First-principles data

Task: estimate the v2-sregTM result for a Mg dopant on a Cu site in C16 Al$_2$Cu (doped with 12.5% magnesium) (remark: doubtful: the k-mesh, or the interpolation on it, may be too coarse).
Answer: electronic density of states near the Fermi level (within about 0.4 eV) 0.332 states/eV per atom

Task: estimate the HSE06 result for a Pb dopant on a Sn site (site 3 of 4) in trigonal ordered Sn$_{0.25}$Ge$_{0.6875}$Si$_{0.0625}$ in P3m1 (1/12 substitution).
Answer: electronic density of states near the Fermi level (within about 0.4 eV) 0.068 states/eV per atom

Task: estimate the PBEsol result for a Ga dopant on an Al site in tetragonal Al$_2$CuZr in P4/mmm (1/16 substitution).
Answer: electronic density of states near the Fermi level (within about 0.4 eV) 0.405 states/eV per atom

Q: What does TM give for In substituting for V in VRh3 in Pm-3m (1 in 8)?
A: The electronic density of states near the Fermi level (within about 0.4 eV) is 0.749 states/eV per atom.

Task: estimate the rVV10 result for a neutral Ti-on-Zr antisite in ZrTiN2 in I41/amd (32-atom cell).
Answer: electronic density of states near the Fermi level (within about 0.4 eV) 0.451 states/eV per atom

Task: estimate the PBEsol result for the neutral W vacancy (next to 4 Ge and 6 Si) in tetragonal GeMo$_2$Si$_7$W$_2$ in P4mm (supercell of 48 atoms).
Answer: electronic density of states near the Fermi level (within about 0.4 eV) 0.196 states/eV per atom

Q: What does optB88-vdW give for La2Ru2SnSi in P4mm?
A: The electronic density of states near the Fermi level (within about 0.4 eV) is 0.729 states/eV per atom.

Task: estimate the PBEsol result for PdCu5Zn6 in C2/m.
Answer: electronic density of states near the Fermi level (within about 0.4 eV) 0.289 states/eV per atom

Q: What does r²SCAN+SOC give for a Zr dopant on a Ta site in trigonal K$_3$O$_9$ScTa$_2$ in P-3m1 (1/6 substitution)?
A: The electronic density of states near the Fermi level (within about 0.4 eV) is 0.627 states/eV per atom.

Task: estimate the HSE06 result for an Ag dopant on a Cu site in tetragonal As$_2$CuU in P4/nmm (1/8 substitution).
Answer: electronic density of states near the Fermi level (within about 0.4 eV) 0.321 states/eV per atom, spin polarisation in the vicinity of the Fermi level 48.65 %, net spin magnetization integrated over the cell 18.18 μ_B and maximum local spin moment 2.150 μ_B

Task: estimate the PBEsol result for Sr2Mg4InGa3 in P-4m2.
Answer: electronic density of states near the Fermi level (within about 0.4 eV) 0.516 states/eV per atom

Q: What does r2SCAN give for monoclinic Ba$_4$Ga$_2$O in P2$_1$/m?
A: The electronic density of states near the Fermi level (within about 0.4 eV) is 0.709 states/eV per atom.

Q: What does PBEsol give for orthorhombic Ga$_2$Mg$_3$Pd$_3$ in Cmcm?
A: The electronic density of states near the Fermi level (within about 0.4 eV) is 0.349 states/eV per atom.

Q: What does PBEsol give for the neutral Pt vacancy (site 1 of 3) in orthorhombic CuPt$_5$ in Cmmm (supercell of 36 atoms)?
A: The electronic density of states near the Fermi level (within about 0.4 eV) is 1.113 states/eV per atom.

Q: What does HSE06 give for a Cl dopant on an O site (site 1 of 2) in tetragonal O$_6$TaTi$_2$ in P4$_2$/mnm (1/24 substitution)?
A: The electronic density of states near the Fermi level (within about 0.4 eV) is 0.040 states/eV per atom, the spin polarisation in the vicinity of the Fermi level is 79.73 %, the net spin magnetization integrated over the cell is 5 μ_B and the maximum local spin moment is 0.637 μ_B.

Task: estimate the vdW-DF2 result for a Fe dopant on a Co site in monoclinic CoMnSn$_4$ in C2/m (1/4 substitution) (remark: doubtful).
Answer: electronic density of states near the Fermi level (within about 0.4 eV) 0.548 states/eV per atom, spin polarisation in the vicinity of the Fermi level 0.67 %, net spin magnetization integrated over the cell 0.303 μ_B and maximum local spin moment 3.643 μ_B